| compound | symmetry | method | conduction-band effective mass [m0] |
|---|---|---|---|
| orthorhombic CsHg2InSe4 | I222, #23 | AM05 | 0.31 |
| monoclinic ZnInF5 | C2/c, #15 | DFT-LDA | 0.42 |
| SrSiAs2 | I-42d | DFT-LDA | 0.37 |
| trigonal Ba2CaSe3 | P-3m1, #164 | GGA-PBEsol | 0.39 |